Compound, System, Functional, Remark, Result
"bare tetragonal SrTiO3(001), SrO-ended", "ordered monolayer of the phosphonic acid C18H39O3P (R-PO(OH)2 → RPO3H* + H*, R = octadecyl, H* on a surface anion)", optB88-vdW on rev-vdW-DF2 geometries, "not checked against measurements; a small difference, which magnifies errors; at one density or more, protons moved, so the layer isn't quite the equation's product; at one density or more, includes a rearrangement of the surface", energy change per molecule added on taking the packing density from 2.20 to 3.30 per nm² (negative if energy is released) -5.4 eV; energy change per molecule added on taking the packing density from 3.30 to 4.95 per nm² (negative if energy is released) -4.2 eV
clean rutile TiO2 (110) surface, "ordered monolayer of the alcohol C4H10O (R-OH → RO* + H*, R = butyl, H* on a surface anion)", rev-vdW-DF2, "not checked against measurements; sensitive to the slab's thickness; a small difference, which magnifies errors; at one density or more, not every molecule is bonded to the surface; at one density or more, protons moved, so the layer isn't quite the equation's product", energy change per molecule added on taking the packing density from 3.49 to 5.23 per nm² (negative if energy is released) -0.5 eV
bare (-111) surface of the monoclinic polymorph of HfO2, "ordered monolayer of the phosphonic acid C7H9O3P (R-PO(OH)2 → RPO3H* + H*, R = benzyl, H* on a surface anion)", BEEF-vdW on rev-vdW-DF2 geometries, "not checked against measurements; a small difference, which magnifies errors; at one density or more, a proton has passed between the heads, so the equation gives their average form; at one density or more, protons moved, so the layer isn't quite the equation's product", energy change per molecule added on taking the packing density from 2.29 to 4.58 per nm² (negative if energy is released) -1.2 eV
(111) face of bare platinum, "ordered monolayer of the carboxylic acid C13H23F3O2 (R-COOH → RCOO* + ½ H2, R = 12,12,12-trifluorododecyl)", BEEF-vdW on rev-vdW-DF2 geometries, "not checked against measurements; a small difference, which magnifies errors", energy change per molecule added on taking the packing density from 3.75 to 4.28 per nm² (negative if energy is released) 0.5 eV; energy change per molecule added on taking the packing density from 4.28 to 5.00 per nm² (negative if energy is released) 0.4 eV
(111) face of bare aluminum, "ordered monolayer of the thiol C11H22S (R-SH → RS* + ½ H2, R = undec-10-enyl)", optB88-vdW on rev-vdW-DF2 geometries, "not checked against measurements; a thicker slab binds a little more weakly; a small difference, which magnifies errors", energy change per molecule added on taking the packing density from 3.63 to 4.15 per nm² (negative if energy is released) -2.4 eV; energy change per molecule added on taking the packing density from 4.15 to 4.84 per nm² (negative if energy is released) -1.9 eV
bare monoclinic WO3(001), "ordered monolayer of the thiol C7H8S (R-SH → RS* + H*, R = benzyl, H* on a surface anion)", BEEF-vdW on rev-vdW-DF2 geometries, "not checked against measurements; a small difference, which magnifies errors; at one density or more, protons moved, so the layer isn't quite the equation's product", energy change per molecule added on taking the packing density from 1.84 to 3.69 per nm² (negative if energy is released) -1.1 eV
(111) face of bare gold, "ordered monolayer of the carboxylic acid C7H5F9O2 (R-COOH → RCOO* + ½ H2, R = 1H,1H,2H,2H-perfluorohexyl)", rev-vdW-DF2, "not checked against measurements; without the herringbone reconstruction; a small difference, which magnifies errors", energy change per molecule added on taking the packing density from 2.29 to 2.75 per nm² (negative if energy is released) 0.1 eV; energy change per molecule added on taking the packing density from 2.75 to 3.43 per nm² (negative if energy is released) -0.2 eV
clean wurtzite ZnO(10-10) slab, "ordered monolayer of the sulfonic acid C10H5F17O3S (R-SO3H → RSO3* + H*, R = 1H,1H,2H,2H-perfluorodecyl, H* on a surface anion)", r²SCAN+rVV10 on rev-vdW-DF2 geometries, "not checked against measurements; a small difference, which magnifies errors", energy change per molecule added on taking the packing density from 1.99 to 2.39 per nm² (negative if energy is released) -3.6 eV; energy change per molecule added on taking the packing density from 2.39 to 2.98 per nm² (negative if energy is released) -4.2 eV